Within r2SCAN+rVV10 with HSE06 band edges, orthorhombic CaSc<sub>2</sub>O<sub>4</sub>(001) on top of tetragonal InGaSb<sub>2</sub>(112) [zincblende (110)] is found to have a hole barrier from CaSc<sub>2</sub>O<sub>4</sub> into InGaSb<sub>2</sub> of -3.41 eV and an electron barrier from InGaSb<sub>2</sub> into CaSc<sub>2</sub>O<sub>4</sub> of 1.68 eV.

rhombohedral BiAlO<sub>3</sub>(11-20) on top of tetragonal Ga<sub>2</sub>AsP(112) [zincblende (110)] was studied in r2SCAN+rVV10 with HSE06 band edges, where its hole barrier from BiAlO<sub>3</sub> into Ga<sub>2</sub>AsP equals -2.36 eV.

Within r2SCAN+rVV10 with HSE06 band edges, cubic HfO<sub>2</sub>(111) on top of trigonal CaMg<sub>2</sub>Sb<sub>2</sub>(0001) is found to have a hole barrier from HfO<sub>2</sub> into CaMg<sub>2</sub>Sb<sub>2</sub> of -3.82 eV and an electron barrier from CaMg<sub>2</sub>Sb<sub>2</sub> into HfO<sub>2</sub> of 0.44 eV.

Within r2SCAN+rVV10 with HSE06 band edges, P-3m1 SrZn2As2(0001) on P2/c ScTaO4(010) is found to have a hole barrier from SrZn<sub>2</sub>As<sub>2</sub> into ScTaO<sub>4</sub> of 4.23 eV and an electron barrier from ScTaO<sub>4</sub> into SrZn<sub>2</sub>As<sub>2</sub> of -0.48 eV.

orthorhombic CaSc<sub>2</sub>O<sub>4</sub>(001) on top of cubic LaAlO<sub>3</sub>(110) was studied in r2SCAN+rVV10 with HSE06 band edges, where its hole barrier from CaSc<sub>2</sub>O<sub>4</sub> into LaAlO<sub>3</sub> equals 0.06 eV and its electron barrier from LaAlO<sub>3</sub> into CaSc<sub>2</sub>O<sub>4</sub> equals 0.38 eV.

Within r2SCAN+rVV10 with HSE06 band edges, monoclinic HfZrO<sub>4</sub>(001) [ferroelectric hafnia (100)] on top of rock-salt KF(100) is found to have a hole barrier from HfZrO<sub>4</sub> into KF of 1.57 eV and an electron barrier from KF into HfZrO<sub>4</sub> of -1.11 eV.

Within r2SCAN+rVV10 with HSE06 band edges, R-3 MgTiO3(10-14) on C2/m HgCdO2(010) is found to have a hole barrier from MgTiO<sub>3</sub> into HgCdO<sub>2</sub> of -1.07 eV and an electron barrier from HgCdO<sub>2</sub> into MgTiO<sub>3</sub> of 2.35 eV.

Within r2SCAN+rVV10 with HSE06 band edges, orthorhombic Sr<sub>3</sub>As<sub>4</sub>(010) on top of TiSi2-type RuAl<sub>2</sub>(001) is found to have a hole barrier from Sr<sub>3</sub>As<sub>4</sub> into RuAl<sub>2</sub> of -0.88 eV and an electron barrier from RuAl<sub>2</sub> into Sr<sub>3</sub>As<sub>4</sub> of -0.34 eV.

Within r2SCAN+rVV10 with dielectric-dependent hybrid r2SCAN band edges, F-43m CdSe(100) on I-42d CuAlTe2(001), fit 2 (remark: not checked against measurements) is found to have a hole barrier from CdSe into CuAlTe<sub>2</sub> of -1.26 eV and an electron barrier from CuAlTe<sub>2</sub> into CdSe of -1.74 eV.

Within r2SCAN+rVV10 with HSE06 band edges, fluorite CaF<sub>2</sub>(111) on top of rhombohedral YOF(0001) is found to have a hole barrier from CaF<sub>2</sub> into YOF of -2.80 eV and an electron barrier from YOF into CaF<sub>2</sub> of 0.03 eV.

Within r2SCAN+rVV10 with HSE06 band edges, zinc-blende AlSb(110) on top of pyrochlore Gd<sub>2</sub>Sn<sub>2</sub>O<sub>7</sub>(110) (remark: 4f levels left out) is found to have a hole barrier from AlSb into Gd<sub>2</sub>Sn<sub>2</sub>O<sub>7</sub> of 3.05 eV and an electron barrier from Gd<sub>2</sub>Sn<sub>2</sub>O<sub>7</sub> into AlSb of 0.05 eV.

C2/m CuNbO3(110) on F-43m TbNiSb(110) was studied in r2SCAN+rVV10 with HSE06 band edges (remark: 4f levels left out), where its hole barrier from CuNbO<sub>3</sub> into TbNiSb equals -1.75 eV and its electron barrier from TbNiSb into CuNbO<sub>3</sub> equals 0.04 eV.

Within r2SCAN+rVV10 with HSE06 band edges, tetragonal InGaAs<sub>2</sub>(001) [zincblende (100)] on top of monoclinic NdSe<sub>2</sub>(100) (remark: 4f levels left out) is found to have a hole barrier from InGaAs<sub>2</sub> into NdSe<sub>2</sub> of 0.57 eV and an electron barrier from NdSe<sub>2</sub> into InGaAs<sub>2</sub> of 0.69 eV.

Within r2SCAN+rVV10, zinc-blende BeTe(100) on top of cubic AlAs(100), fit 2 is found to have a hole barrier from BeTe into AlAs of 0.73 eV.

Within r2SCAN+rVV10 with HSE06 band edges, trigonal CuScS<sub>2</sub>(11-20) on top of cubic InSb(110) is found to have a hole barrier from CuScS<sub>2</sub> into InSb of -0.74 eV and an electron barrier from InSb into CuScS<sub>2</sub> of 1.02 eV.

trigonal Si<sub>3</sub>N<sub>4</sub>(10-10) on top of rhombohedral BaTiO<sub>3</sub>(11-20) was studied in r2SCAN+rVV10 with HSE06 band edges, where its hole barrier from Si<sub>3</sub>N<sub>4</sub> into BaTiO<sub>3</sub> equals 1.99 eV and its electron barrier from BaTiO<sub>3</sub> into Si<sub>3</sub>N<sub>4</sub> equals 4.47 eV.

P-4m2 InGaSb2(100) [zincblende (110)] on F-43m GaAs(110) was studied in r2SCAN+rVV10 with HSE06 band edges, where its hole barrier from InGaSb<sub>2</sub> into GaAs equals 0.10 eV and its electron barrier from GaAs into InGaSb<sub>2</sub> equals -1.09 eV.

P4/nmm PrOI(001) on P213 ZrOS(100) was studied in r2SCAN+rVV10 with HSE06 band edges (remark: 4f levels left out), where its hole barrier from PrOI into ZrOS equals -1.89 eV and its electron barrier from ZrOS into PrOI equals -1.05 eV.

Within r2SCAN+rVV10 with HSE06 band edges, trigonal SrZn<sub>2</sub>As<sub>2</sub>(0001) on top of InSe(0001) (P6<sub>3</sub>/mmc) is found to have a hole barrier from SrZn<sub>2</sub>As<sub>2</sub> into InSe of 1.28 eV and an electron barrier from InSe into SrZn<sub>2</sub>As<sub>2</sub> of 1.24 eV.

orthorhombic YF<sub>3</sub>(010) on top of cubic AlP(110) was studied in r2SCAN+rVV10 with HSE06 band edges, where its hole barrier from YF<sub>3</sub> into AlP equals -5.59 eV and its electron barrier from AlP into YF<sub>3</sub> equals 2.46 eV.

Within r2SCAN+rVV10 with HSE06 band edges, monoclinic BaTi<sub>2</sub>O<sub>5</sub>(10-1) on top of cubic KMgF<sub>3</sub>(110) is found to have a hole barrier from BaTi<sub>2</sub>O<sub>5</sub> into KMgF<sub>3</sub> of 3.35 eV and an electron barrier from KMgF<sub>3</sub> into BaTi<sub>2</sub>O<sub>5</sub> of -2.88 eV.

cubic C(111) on top of hexagonal InGaO<sub>3</sub>(0001) was studied in r2SCAN+rVV10 with HSE06 band edges, where its hole barrier from C into InGaO<sub>3</sub> equals 0.36 eV and its electron barrier from InGaO<sub>3</sub> into C equals 2.37 eV.

P42/mnm GeO2(110) on P3121 BaZnO2(01-12) was studied in r2SCAN+rVV10 with HSE06 band edges, where its hole barrier from GeO<sub>2</sub> into BaZnO<sub>2</sub> equals -0.96 eV and its electron barrier from BaZnO<sub>2</sub> into GeO<sub>2</sub> equals -1.19 eV.

tetragonal AgInSe<sub>2</sub>(103) on top of chalcopyrite AgAlTe<sub>2</sub>(103), fit 3 was studied in r2SCAN+rVV10 with HSE06 band edges (remark: not checked against measurements), where its hole barrier from AgInSe<sub>2</sub> into AgAlTe<sub>2</sub> equals -0.26 eV and its electron barrier from AgAlTe<sub>2</sub> into AgInSe<sub>2</sub> equals -1.34 eV.

rhombohedral KLaO<sub>2</sub>(0001) on top of X<sub>1</sub>-La<sub>2</sub>SiO<sub>5</sub>(10-1) was studied in r2SCAN+rVV10 with HSE06 band edges, where its hole barrier from KLaO<sub>2</sub> into La<sub>2</sub>SiO<sub>5</sub> equals 3.88 eV and its electron barrier from La<sub>2</sub>SiO<sub>5</sub> into KLaO<sub>2</sub> equals 2.77 eV.

rock-salt NiO(100) on top of tetragonal BaTe<sub>3</sub>(001) was studied in r2SCAN+rVV10 with HSE06 band edges, where its hole barrier from NiO into BaTe<sub>3</sub> equals -0.20 eV and its electron barrier from BaTe<sub>3</sub> into NiO equals 3.05 eV.

Within r2SCAN+rVV10 with HSE06 band edges, tetragonal TlInSe<sub>2</sub>(110) on top of zircon-type ZrSiO<sub>4</sub>(100) is found to have a hole barrier from TlInSe<sub>2</sub> into ZrSiO<sub>4</sub> of 4.47 eV.

Within r2SCAN+rVV10 with HSE06 band edges, triclinic HfZrO<sub>4</sub>(001) [baddeleyite (001)] on top of pyrochlore La<sub>2</sub>Sn<sub>2</sub>O<sub>7</sub>(100) is found to have a hole barrier from HfZrO<sub>4</sub> into La<sub>2</sub>Sn<sub>2</sub>O<sub>7</sub> of 0.80 eV and an electron barrier from La<sub>2</sub>Sn<sub>2</sub>O<sub>7</sub> into HfZrO<sub>4</sub> of 1.72 eV.

cubic CrN(100) on top of cubic BaSe(100) was studied in r2SCAN+rVV10 with HSE06 band edges, where its hole barrier from CrN into BaSe equals 0.56 eV and its electron barrier from BaSe into CrN equals -0.49 eV.

Within r2SCAN+rVV10 with HSE06 band edges, trigonal SrMg<sub>2</sub>Sb<sub>2</sub>(0001) on top of monoclinic Gd<sub>3</sub>BiO<sub>3</sub>(100) (remark: 4f levels left out) is found to have a hole barrier from SrMg<sub>2</sub>Sb<sub>2</sub> into Gd<sub>3</sub>BiO<sub>3</sub> of -1.02 eV and an electron barrier from Gd<sub>3</sub>BiO<sub>3</sub> into SrMg<sub>2</sub>Sb<sub>2</sub> of -0.35 eV.

Within r2SCAN+rVV10 with HSE06 band edges, cubic SrTiO<sub>3</sub>(100) on top of c-BN(100) is found to have a hole barrier from SrTiO<sub>3</sub> into BN of -1.42 eV and an electron barrier from BN into SrTiO<sub>3</sub> of -3.87 eV.

I-42d CuGaSe2(110) on F-43m CuBr(110) was studied in r2SCAN+rVV10 (remark: this method missed its lab check), where its hole barrier from CuGaSe<sub>2</sub> into CuBr equals -0.14 eV and its electron barrier from CuBr into CuGaSe<sub>2</sub> equals -0.43 eV.